rhodium aluminide (RhAl) (Pm-3m), Ar bound to the Rh vacancy by r²SCAN+rVV10 on rescaled r²SCAN geometries (remark: not checked against measurements; the small cell strains the interstitial, raising its energy) => log10 of the vacancy concentration per host atom required to trap 50% of the Ar at 100 °C -85.1, log10 of the vacancy concentration per host atom required to trap 50% of the Ar at 400 °C -47.1, log10 of the vacancy concentration per host atom required to trap 50% of the Ar at 800 °C -29.4
ruthenium monosilicide (RuSi) (Pm-3m), Ar bound to the Si vacancy by r²SCAN+rVV10 on rescaled r²SCAN geometries (remark: not checked against measurements; the small cell strains the interstitial, raising its energy) => log10 of the vacancy concentration per host atom required to trap 50% of the Ar at 100 °C -87.2, log10 of the vacancy concentration per host atom required to trap 50% of the Ar at 400 °C -47.9, log10 of the vacancy concentration per host atom required to trap 50% of the Ar at 800 °C -29.6
molybdenum mononitride (MoN) (Pnma), Ar bound to the N vacancy by r²SCAN+rVV10 on rescaled r²SCAN geometries (remark: not checked against measurements; the small cell strains the interstitial, raising its energy) => log10 of the vacancy concentration per host atom required to trap 50% of the Ar at 100 °C -56.9, log10 of the vacancy concentration per host atom required to trap 50% of the Ar at 400 °C -31.5, log10 of the vacancy concentration per host atom required to trap 50% of the Ar at 800 °C -19.7